{"compound": "LiTcIr2", "space_group": "P-6m2, hexagonal", "method": "r²SCAN", "theoretical density [g/cm³]": 14.66, "cohesive energy per atom [eV atom⁻¹]": 5.73, "total density of states (TDOS) at E_F [per eV per atom]": 0.69}
{"compound": "KC2N3", "space_group": "Imm2, orthorhombic", "method": "r²SCAN", "theoretical density [g/cm³]": 1.23, "energy above the convex hull of competing phases [meV atom⁻¹]": 165, "cohesive energy per atom [eV atom⁻¹]": 5.17}
{"compound": "Cs3Pb3Bi", "space_group": "P-1", "method": "r²SCAN", "theoretical density [g/cm³]": 5.70, "cohesive energy per atom [eV atom⁻¹]": 2.26}
{"compound": "KXeTeF7", "space_group": "Cmcm, orthorhombic", "method": "r²SCAN", "theoretical density [g/cm³]": 3.33, "cohesive energy per atom [eV atom⁻¹]": 3.04}
{"compound": "PdCl2", "space_group": "P-3, trigonal", "measured": "PdCl2 (phase not stated): cohesive energy 2.83 eV per atom (heats of formation); PdCl2 (rhombic, Pnnm): density 4 g/cm³", "method": "r2SCAN+rVV10", "theoretical density [g/cm³]": 4.29, "energy above the convex hull of competing phases [meV atom⁻¹]": 79, "cohesive energy per atom [eV atom⁻¹]": 2.99}
{"compound": "GeCl2", "space_group": "P6_2, hexagonal", "method": "rev-vdW-DF2", "theoretical density [g/cm³]": 2.64}
{"compound": "cubic perovskite SrRhO3", "method": "r²SCAN", "theoretical density [g/cm³]": 6.46, "energy above the convex hull of competing phases [meV atom⁻¹]": 89, "cohesive energy per atom [eV atom⁻¹]": 4.92, "total density of states (TDOS) at E_F [per eV per atom]": 0.65}
{"compound": "Mg8O7(OH)2", "space_group": "P-1, triclinic", "method": "r2SCAN+rVV10", "theoretical density [g/cm³]": 3.35, "energy above the convex hull of competing phases [meV atom⁻¹]": 61, "cohesive energy per atom [eV atom⁻¹]": 5.03}
{"compound": "K3Bi2O2F5", "space_group": "Cmc21", "method": "r²SCAN", "theoretical density [g/cm³]": 4.79, "energy above the convex hull of competing phases [meV atom⁻¹]": 57, "cohesive energy per atom [eV atom⁻¹]": 3.81}
{"compound": "Mn2CrCl6", "space_group": "Pnnm, orthorhombic", "method": "r2SCAN+U", "theoretical density [g/cm³]": 3.04, "energy above the convex hull of competing phases [meV atom⁻¹]": 27}
{"compound": "Zr2RuI2", "space_group": "R-3m, rhombohedral", "method": "r2SCAN+rVV10", "theoretical density [g/cm³]": 6.59, "cohesive energy per atom [eV atom⁻¹]": 5.01, "total density of states (TDOS) at E_F [per eV per atom]": 0.27}
{"compound": "Na2PtTe", "space_group": "Cmcm, orthorhombic", "method": "rev-vdW-DF2", "theoretical density [g/cm³]": 6.43, "energy above the convex hull of competing phases [meV atom⁻¹]": 130, "total density of states (TDOS) at E_F [per eV per atom]": 0.13}
{"compound": "CeNp3O8", "space_group": "Cmmm, orthorhombic", "method": "r²SCAN", "theoretical density [g/cm³]": 10.16, "energy above the convex hull of competing phases [meV atom⁻¹]": -3, "cohesive energy per atom [eV atom⁻¹]": 7.02}
{"compound": "YPt2Al", "space_group": "P6_3/mmc, hexagonal", "method": "r²SCAN", "theoretical density [g/cm³]": 11.14, "cohesive energy per atom [eV atom⁻¹]": 6.00, "total density of states (TDOS) at E_F [per eV per atom]": 0.41}
{"compound": "norsethite BaMg(CO3)2", "space_group": "R-3c, rhombohedral", "measured": "BaMg(CO3)2 (norsethite): density 3.84 g/cm³", "method": "r2SCAN+rVV10", "theoretical density [g/cm³]": 3.90, "energy above the convex hull of competing phases [meV atom⁻¹]": 1, "cohesive energy per atom [eV atom⁻¹]": 6.03}
{"compound": "Cs2PbCdBr6", "space_group": "Fm-3m, cubic", "method": "r2SCAN+rVV10", "theoretical density [g/cm³]": 4.82, "cohesive energy per atom [eV atom⁻¹]": 2.96}
{"compound": "tetragonal LiYO2", "space_group": "I4_1/amd, tetragonal", "measured": "LiYO2 (phase not stated): density 4.12 g/cm³", "method": "r²SCAN", "theoretical density [g/cm³]": 4.16, "energy above the convex hull of competing phases [meV atom⁻¹]": 32, "cohesive energy per atom [eV atom⁻¹]": 5.99}
{"compound": "Na2CoMn3O8", "space_group": "C2/m, monoclinic", "method": "r2SCAN+U", "theoretical density [g/cm³]": 4.12}
{"compound": "RbReBr5", "space_group": "C2/m, monoclinic", "method": "r2SCAN+rVV10", "theoretical density [g/cm³]": 5.24, "energy above the convex hull of competing phases [meV atom⁻¹]": 117, "cohesive energy per atom [eV atom⁻¹]": 3.13, "total density of states (TDOS) at E_F [per eV per atom]": 0.32}
{"compound": "Ti3Co5B2", "space_group": "P4/mbm", "method": "r²SCAN", "theoretical density [g/cm³]": 7.06, "energy above the convex hull of competing phases [meV atom⁻¹]": 15, "total density of states (TDOS) at E_F [per eV per atom]": 0.38}
{"compound": "Rb2HgPdF6", "space_group": "Fm-3m, cubic", "method": "r²SCAN", "theoretical density [g/cm³]": 5.67, "energy above the convex hull of competing phases [meV atom⁻¹]": 14, "cohesive energy per atom [eV atom⁻¹]": 3.27}
{"compound": "Ba2MnS3", "space_group": "C222_1, orthorhombic", "method": "r²SCAN", "theoretical density [g/cm³]": 4.23, "energy above the convex hull of competing phases [meV atom⁻¹]": 17, "cohesive energy per atom [eV atom⁻¹]": 4.70}
{"compound": "NaP", "space_group": "P212121", "method": "LAK", "theoretical density [g/cm³]": 2.14, "energy above the convex hull of competing phases [meV atom⁻¹]": -18}
{"compound": "CaScMoO4", "space_group": "P4_122, tetragonal", "method": "r2SCAN+U", "theoretical density [g/cm³]": 4.32, "energy above the convex hull of competing phases [meV atom⁻¹]": 25}
{"compound": "RbAg2Br3", "space_group": "Cmc2_1, orthorhombic", "method": "r2SCAN+rVV10", "theoretical density [g/cm³]": 4.92, "energy above the convex hull of competing phases [meV atom⁻¹]": 38, "cohesive energy per atom [eV atom⁻¹]": 2.86}
{"compound": "Ni2Pd3Au2O8", "space_group": "P-1", "method": "r²SCAN", "theoretical density [g/cm³]": 7.71, "energy above the convex hull of competing phases [meV atom⁻¹]": 71, "cohesive energy per atom [eV atom⁻¹]": 4.00}
{"compound": "K2Cu2TiSe4", "space_group": "Cm, monoclinic", "method": "PBE", "theoretical density [g/cm³]": 3.91, "energy above the convex hull of competing phases [meV atom⁻¹]": -51, "cohesive energy per atom [eV atom⁻¹]": 3.67}
{"compound": "hexagonal CsNiF3", "space_group": "P6_3/mmc, hexagonal", "method": "r2SCAN+U+rVV10", "theoretical density [g/cm³]": 4.86, "energy above the convex hull of competing phases [meV atom⁻¹]": 17}
{"compound": "CaAg2Zn2", "space_group": "I4/mmm, tetragonal", "method": "r²SCAN", "theoretical density [g/cm³]": 6.40, "total density of states (TDOS) at E_F [per eV per atom]": 0.405}
{"compound": "Sc2W15Au3", "space_group": "P4/mmm, tetragonal", "method": "PBE", "theoretical density [g/cm³]": 16.91, "energy above the convex hull of competing phases [meV atom⁻¹]": 143, "cohesive energy per atom [eV atom⁻¹]": 7.23, "total density of states (TDOS) at E_F [per eV per atom]": 0.64}
{"compound": "BaCd2TlSb3", "space_group": "Imm2, orthorhombic", "method": "r2SCAN+rVV10", "theoretical density [g/cm³]": 7.14, "energy above the convex hull of competing phases [meV atom⁻¹]": 23, "cohesive energy per atom [eV atom⁻¹]": 2.70}
{"compound": "Cs2Os2Mo6O27", "space_group": "P-3, trigonal", "method": "r2SCAN+U", "theoretical density [g/cm³]": 3.71}